Calculated properties

DFT-HSE06 gives Cl₄I₂InNa₃ [P1̄] (remark: doubtful: it includes the strain energy of another functional's geometry) an energy relative to the composition-weighted average of Na₃InCl₆ and Na₃InI₆ in their R3̄ forms of 18.67 meV per atom.